Simulation summary

carborundum [F-43m, no. 216], shifted (110) antiphase boundary, laterally displaced from the ideal structure | DFT-r2SCAN | dilatation normal to the fault plane 0.189 angstrom
amorphous InGaZnO4 of low density (5.24 g/cm³), O atom (bonded to 2 In and 1 Ga; 3.00 Å from the defect) at an O vacancy (charge +2; the missing O was bonded to 1 In and 2 Ga; nearest metals Ga at 1.9 Å, Ga at 2.2 Å, In at 2.7 Å, Ga at 3.2 Å and Zn at 3.5 Å) | DFT-r2SCAN (remark: not checked against measurements; a learned potential made the glass; without the cell's charged background, about 0.2 eV higher per unit of positive charge; with the core hole its sign may differ) | O 1s BE shift (initial state only) vs. mean O BE of the defect-free film 0.15 eV | initial-state O 1s core-level binding energy shift relative to the same atom in the defect-free structure 0.32 eV
bond scission in adsorbed SiHF<sub>3</sub> yielding SiHF<sub>2</sub>* + F* on the Si/Ti-terminated (131) plane of the C54 polymorph of TiSi<sub>2</sub> (Miller indices for a < b < c) | r2SCAN+rVV10//rev-vdW-DF2 (remark: the same calculation in rev-vdW-DF2 missed its lab check; the barrier may be too low, as DFT didn't follow the whole path) | activation barrier relative to the adsorbed reactant 0.07 eV | TS energy vs. gas-phase reactant -1.30 eV
aqueous cleavage of the In-O bond of In(OH)2(H2O)-OZn(OH)(H2O)2 (a cluster model of an oxide of In, Ga, Zn or Sn, such as IGZO or ITO) by oxalic acid, 3 additional explicit waters, etchant concentration 1 mol/L, via initial coordination of the entering group to the metal | PBE0-D3(BJ)/SMD//B3LYP-D4 (remark: this method missed its lab check; the change with temperature is unreliable; the metal has fewer neighbors than in many solids, so may react far more easily than its film; the metal may hold too few waters; ωB97M-V's barriers on metals are below measured ones; forms with a further bridge, which can be much lower, were left out) | log10 of the Eyring rate constant per bond (s⁻¹) at 80 °C and 1 M etchant 7.5
amorphous ternary oxide containing indium and gallium in a mole ratio of 1 to 1, In atom (with a share of the trapped electrons; neighbours O at 2.07, 2.21, 2.31 and 2.58 Å; nearest metal Ga at 2.70 Å; 2.06 Å from the defect) at an O vacancy holding one H (charge -1; as H on metal; the missing O was bonded to 4 In; nearest metals In at 2.1 Å, In at 2.3 Å, In at 2.3 Å, In at 2.6 Å and Ga at 3.1 Å) | DFT-r2SCAN (remark: not checked against measurements; a learned potential made the glass; it may ionize in a larger cell; metals trap two of the electrons, and in HSE06 such forms are almost never as stable as charge +1; without the cell's charged background, about 0.2 eV higher per unit of positive charge; with the core hole its sign may differ) | In 1s BE shift (initial state only) vs. mean In BE of the defect-free film -0.43 eV | initial-state In 1s core-level binding energy shift relative to the same atom in the defect-free structure -0.37 eV
indium monophosphide [F-43m, no. 216], 30-degree Shockley partial, Burgers vector 1/6⟨112⟩, line along ⟨110⟩, glide plane (111), core structure: glide set, with its core atoms paired along the line, dipole array with cores 20 Å apart | DFT-r2SCAN (remark: not checked against measurements) | d<sub>min</sub>(In-P) at the In core 2.51 angstrom | length of the most extended indium–phosphorus bond at the indium core 2.65 angstrom | length of the In-In bond at the In dislocation core 2.80 angstrom
H + Zn(C<sub>2</sub>H<sub>5</sub>)<sub>2</sub> → H<sub>2</sub> + Zn(C<sub>2</sub>H<sub>4</sub>)(C<sub>2</sub>H<sub>5</sub>) (abstraction, gas phase) | transition-state theory with Eckart tunneling on CCSD(T)//ωB97X-D3(BJ) (remark: this method's rates of abstraction were about tenfold off measurements; its basis overbinds saddles with such heavy atoms, so the barrier is probably too low) | decadic logarithm of the reaction rate constant in cm³ per molecule per second at 100 °C in the high-pressure limit -14.3 | decadic logarithm of the reaction rate constant in cm³ per molecule per second at 200 °C in the high-pressure limit -13.5 | decadic logarithm of the reaction rate constant in cm³ per molecule per second at 300 °C in the high-pressure limit -12.9 | decadic logarithm of the reaction rate constant in cm³ per molecule per second at 400 °C in the high-pressure limit -12.5
α-quartz silicon(IV) oxide [P3<sub>2</sub>21, no. 154], Nb-for-Si substitution (NbSi), charge -1, spin 1, about C2 symmetry, nucleus: Nb with 4 O at 1.97 to 2.02 Å, part of the defect and with the most spin | PBEsol on HSE06 geometries (remark: transition-metal guests' couplings missed their lab check; much of the isotropic part may be the PAW potential's error; the PAW potential put a test molecule's isotropic part far off; the orbital term is left out, and may be large) | isotropic hyperfine parameter a(⁹³Nb) 154 MHz
amorphous ternary oxide containing gallium and zinc in a mole ratio of 2 to 1, Ga atom (bonded to 5 O at 1.91 to 1.99 Å), defect-free quenched configuration #2 | LAK on r2SCAN geometries (remark: such values missed their lab check; a learned potential made the glass; the sign means little, as η is near 1) | ⁷¹Ga C_Q -9.9 MHz
two-atom system of uncharged Mg and Si in free space, ΔE = E<sub>pair</sub> − ΣE_atom, lowest electronic state identified | scalar-relativistic r2SCAN (remark: not checked against measurements) | pair potential V(r) at r = 0.1 Å 12413.6 eV | pair potential V(r) at r = 0.125 Å 8716.8 eV | pair potential V(r) at r = 0.15 Å 6434.6 eV | pair potential V(r) at r = 0.2 Å 3806.4 eV | pair potential V(r) at r = 0.25 Å 2399.4 eV | pair potential V(r) at r = 0.3 Å 1592.9 eV
silicon atom in place of aluminum at the Σ5 [001](310) symmetric tilt grain boundary in L12 Al<sub>3</sub>Sc, solute replacing Al at 1.9 Å from the GB plane, coverage of 1 atom per 1.06 nm² | DFT-r2SCAN (remark: not checked against measurements) | segregation energy E<sub>seg</sub> (zero: solute substituting in bulk Al<sub>3</sub>Sc, negative: bound) -0.55 eV
C-doped SiGe (F-43m, 3.7×10²⁰ cm⁻³, 1.56% of Ge sites substituted), atomically ordered alloy, neutral dopants on a regular lattice, r2SCAN cell of the dopant-free crystal, SOC off | DFT-r2SCAN (remark: the same calculation in HSE06 missed its lab check; other states lie between the host-like edges) | calculated shift in bandgap energy from the undoped to the doped crystal (host-like band edges) -0.020 eV